Formula & Symmetry & Functional & Result \\
\hline
Ni$_5$Zn$_2$Sb & I4/mmm & DFT (r2SCAN) & nearest neighbours (Ni–Zn) 2.47 Å; nearest neighbours (Ni–Ni) 2.59 Å; nearest neighbours (Ni–Sb) 2.59 Å \\
BaAg$_2$In$_3$ & C2/m & DFT (r2SCAN) & nearest neighbours (Ag–In) 2.78 Å; nearest neighbours (Ba–Ag) 3.56 Å \\